Task: estimate the r²SCAN+U result for the random-alloy phase of CaAl0.25V1.75O4 [P21/c].
Answer: mean nearest-neighbour V–O distance 2.04 Å and mean nearest-neighbour Al–O distance 1.95 Å

Task: estimate the r2SCAN meta-GGA result for the random-alloy phase of Cu0.5Ag1.5ZnSiS4 [Pc].
Answer: mean nearest-neighbour Ag–S distance 2.54 Å and mean nearest-neighbour Cu–S distance 2.34 Å

Task: estimate the r2SCAN meta-GGA result for a random alloy of Y0.25Sc0.75B2 [P6/mmm].
Answer: mean nearest-neighbour Y–B distance 2.62 Å and mean nearest-neighbour Sc–B distance 2.57 Å

Task: estimate the r2SCAN meta-GGA result for the random-alloy phase of In1.792Y0.208O3 [Ia-3].
Answer: mean nearest-neighbour Y–O distance 2.26 Å and mean nearest-neighbour In–O distance 2.19 Å

Q: What does r2SCAN meta-GGA give for a random alloy of Ti0.5Hf0.5CuSn [P63mc]?
A: The mean separation between nearest-neighbor titanium atoms is 3.12 Å, the mean nearest-neighbour Ti–Hf distance is 3.16 Å, the mean nearest-neighbour Ti–Cu distance is 3.01 Å, the mean nearest-neighbour Ti–Sn distance is 2.97 Å, the mean separation between nearest-neighbor hafnium atoms is 3.20 Å and the mean nearest-neighbour Hf–Cu distance is 3.01 Å.

Q: What does r2SCAN meta-GGA give for the random-alloy phase of RuSc0.267Si0.733 [Pm-3m]?
A: The mean nearest-neighbour Ru–Si distance is 2.56 Å and the mean nearest-neighbour Ru–Sc distance is 2.66 Å.

Q: What does r2SCAN meta-GGA give for a random alloy of Cu2CdSi0.75Ge0.25S4 [Pmn21]?
A: The mean nearest-neighbour Si–S distance is 2.15 Å and the mean nearest-neighbour Ge–S distance is 2.24 Å.

Q: What does r²SCAN+rVV10 give for the random-alloy phase of Zn0.111Mg0.889Se [F-43m]?
A: The mean nearest-neighbour Mg–Se distance is 2.56 Å and the mean nearest-neighbour Zn–Se distance is 2.47 Å.

Task: estimate the r2SCAN meta-GGA result for a random alloy of Zr0.733Ti0.267N [Fm-3m].
Answer: mean nearest-neighbour Zr–N distance 2.27 Å and mean nearest-neighbour Ti–N distance 2.21 Å

Task: estimate the r2SCAN meta-GGA result for the random-alloy phase of Y0.5Gd0.5TaO4 [C2/c].
Answer: mean nearest-neighbour Gd–O distance 2.39 Å and mean nearest-neighbour Y–O distance 2.37 Å

Task: estimate the r2SCAN meta-GGA result for the random-alloy phase of SrMo0.9W0.1O4 [I41/a].
Answer: mean nearest-neighbour W–O distance 1.79 Å and mean nearest-neighbour Mo–O distance 1.77 Å

Q: What does r2SCAN meta-GGA give for the random-alloy phase of GaAs0.25P0.75 [P63mc]?
A: The mean nearest-neighbour Ga–P distance is 2.37 Å and the mean nearest-neighbour Ga–As distance is 2.43 Å.

Q: What does r2SCAN meta-GGA give for the random-alloy phase of PdS0.5Se0.5 [P42/m]?
A: The mean nearest-neighbour Pd–Se distance is 2.45 Å and the mean nearest-neighbour Pd–S distance is 2.37 Å.

Task: estimate the r²SCAN+U result for the random-alloy phase of Ru0.75Cr0.25O2 [P42/mnm].
Answer: mean nearest-neighbour Cr–O distance 1.95 Å and mean nearest-neighbour Ru–O distance 1.96 Å

Task: estimate the r²SCAN+rVV10 result for the random-alloy phase of Mo0.143Hf0.857S2 [P-3m1].
Answer: mean nearest-neighbour Hf–S distance 2.54 Å and mean nearest-neighbour Mo–S distance 2.48 Å

Q: What does r2SCAN meta-GGA give for the random-alloy phase of Zn0.246Mg0.754O [Fm-3m]?
A: The mean nearest-neighbour Mg–O distance is 2.10 Å and the mean nearest-neighbour Zn–O distance is 2.13 Å.

Task: estimate the r2SCAN meta-GGA result for the random-alloy phase of Ru0.031Ba0.969O [Fm-3m].
Answer: mean nearest-neighbour Ba–O distance 2.78 Å and mean nearest-neighbour Ru–O distance 2.56 Å

Q: What does r2SCAN meta-GGA give for a random alloy of LaLu0.375Sc0.625O3 [Pnma]?
A: The mean nearest-neighbour Lu–O distance is 2.19 Å and the mean nearest-neighbour Sc–O distance is 2.12 Å.

Q: What does r²SCAN+rVV10 give for the random-alloy phase of Sn0.375Ge0.625S [Pnma]?
A: The mean nearest-neighbour Ge–S distance is 2.43 Å and the mean nearest-neighbour Sn–S distance is 2.64 Å.

Task: estimate the r2SCAN meta-GGA result for a random alloy of CuAl0.25In0.75Se2 [I-42d].
Answer: mean nearest-neighbour Al–Se distance 2.43 Å and mean nearest-neighbour In–Se distance 2.61 Å

Task: estimate the r2SCAN meta-GGA result for the random-alloy phase of Ag0.75Cu0.25AlSe2 [I-42d].
Answer: mean nearest-neighbour Cu–Se distance 2.46 Å and mean nearest-neighbour Ag–Se distance 2.65 Å

Task: estimate the r²SCAN+rVV10 result for the random-alloy phase of HfO0.513S1.487 [P-3m1].
Answer: mean nearest-neighbour Hf–S distance 2.54 Å and mean nearest-neighbour Hf–O distance 2.10 Å

Task: estimate the r2SCAN meta-GGA result for a random alloy of Lu0.25Bi0.75VO4 [I41/amd].
Answer: mean nearest-neighbour Lu–O distance 2.35 Å and mean nearest-neighbour Bi–O distance 2.44 Å

Q: What does r2SCAN meta-GGA give for the random-alloy phase of Nb1.333Ti3.667Te4 [I4/m]?
A: The mean separation between nearest-neighbor titanium atoms is 2.98 Å, the mean nearest-neighbour Ti–Nb distance is 2.94 Å, the mean nearest-neighbour Ti–Te distance is 2.85 Å, the mean separation between nearest-neighbor niobium atoms is 2.87 Å and the mean nearest-neighbour Nb–Te distance is 2.90 Å.